DFT results

Formula	Symmetry	Functional	Lowest optical phonon at the zone centre (negative if imaginary) [cm⁻¹]	Mean lattice thermal conductivity at 300 K [W/(m K)]	Lattice thermal conductivity across the c axis at 300 K [W/(m K)]	Lattice thermal conductivity along the c axis at 300 K [W/(m K)]	Mean lattice thermal conductivity at 300 K with a single isotope of each element [W/(m K)]
GaAlN2	I-42d	r²SCAN	218.0	97.12	95.26	100.8	102.3